{"formula": "amorphous InGaZnO4 cooled from the melt at 270 K/ps", "case": "Ga atom (bonded to 4 O; 3.55 Å from the defect) at an O vacancy (charge 0; the missing O was bonded to 2 In, 1 Ga and 1 Zn; nearest metals Zn at 1.8 Å, In at 1.9 Å, In at 2.7 Å, Ga at 3.3 Å and Ga at 3.5 Å)", "xc": "r2SCAN meta-GGA", "remark": "such values missed their lab check; a learned potential made the glass; includes a lasting rearrangement of the glass", "quadrupole coupling C_Q of ⁷¹Ga [MHz]": -8.9, "field-gradient asymmetry η": 0.62}